Calculated properties

According to DFT-HSE06, F on O's site next to a vacancy of Sn in rutile SnO2 (space group P42/mnm) (charge -2, spin 1/2, about C1 symmetry, nucleus: Sn with 6 O at 2.02 to 2.08 Å, 2.07 Å from the atom with the most spin) (remark: the isotropic part lacks core polarization) has an isotropic ¹¹⁹Sn hyperfine coupling a of 240 MHz and an axial ¹¹⁹Sn hyperfine coupling b (A∥ = a + 2b) of 5.29 MHz.